Computed values

PET-MAD-S 1.6 (machine-learned potential) run on AlGa₂PSb₂ (#156), (0001)-plane biaxial strain: +2.25% finished: volume = 27 Å³ per atom
PBE+D3(BJ) run on AgSbBr4 (P3m1) finished: volume = 31 Å³ per atom